First-principles data

compound  method  minimum adsorbate–surface C–Rh distance [angstrom]  adsorbate C–C bond length [angstrom]  r(C–H) within the adsorbate [angstrom]
CH$_2$C/Rh(111)  rev-vdW-DF2  1.97  1.41  1.09